[HSE03] Pt4Cu2Al9 (P-1), neutral Cu-on-Pt antisite (Cu_Pt) (next to 8 Al, 1 Cu and 2 Pt), supercell of 30 atoms: density of states N(E) averaged over approximately EF ± 0.4 eV = 0.191 states/eV per atom